Calculated properties

Q: What does GGA-PBE give for monoclinic tungsten diphosphide (-1.5% biaxial strain in the (001) plane, other dimensions held)?
A: The mean nearest-neighbour (NN) spacing is 2.373 Å, the shortest center-to-vertex distance in the P coordination polyhedron is 2.172 Å and the longest P bond length in the first coordination shell is 2.763 Å.

Q: What does PBE+D3(BJ) give for WMoS<sub>2</sub>Se<sub>2</sub> [Cm] (+2.4% shear strain between [010] and [001])?
A: The mean nearest-neighbour (NN) spacing is 2.439 Å, the shortest center-to-vertex distance in the S coordination polyhedron is 2.398 Å and the longest S bond length in the first coordination shell is 2.417 Å.

Q: What does GGA-PBEsol give for Rb4GeS4 [P-43m] (-4.5% biaxial strain in the (001) plane, other dimensions held)?
A: The mean nearest-neighbour (NN) spacing is 2.664 Å, the shortest center-to-vertex distance in the Ge coordination polyhedron is 2.229 Å and the longest Ge bond length in the first coordination shell is 2.229 Å.

Task: estimate the r²SCAN result for MoPtNiAl3 [Amm2] (+2.4% uniaxial strain along [100], other dimensions held).
Answer: mean nearest-neighbour (NN) spacing 2.626 Å, shortest center-to-vertex distance in the Mo coordination polyhedron 2.645 Å and longest Mo bond length in the first coordination shell 2.965 Å

Task: estimate the GGA-PBEsol result for Ba<sub>3</sub>ZrTi<sub>2</sub>O<sub>9</sub> [Pmm2] (+2% uniaxial strain along [001], other dimensions held).
Answer: mean nearest-neighbour (NN) spacing 2.114 Å, shortest center-to-vertex distance in the Ti coordination polyhedron 1.814 Å and longest Ti bond length in the first coordination shell 2.035 Å

Task: estimate the GGA-PBE result for a 2D slab of chromium(III) chloride.
Answer: mean nearest-neighbour (NN) spacing 2.359 Å, thickness between the outermost atoms 2.671 Å, a-axis length 6.061 Å and Cl-site bond length averaged over the 2 nearest neighbours 2.359 Å

Q: What does GGA-PBE give for In2GaAl4P7 [Imm2] (+1% biaxial strain in the (001) plane, other dimensions held)?
A: The mean nearest-neighbour (NN) spacing is 2.422 Å, the shortest center-to-vertex distance in the In coordination polyhedron is 2.550 Å and the longest In bond length in the first coordination shell is 2.581 Å.

Task: estimate the GGA-PBE result for ordered AlP<sub>0.5</sub>As<sub>0.5</sub> [R3m] (on the lattice of Ga2PAs).
Answer: mean nearest-neighbour (NN) spacing 2.413 Å and Al-site bond length averaged over the 4 nearest neighbours 2.436 Å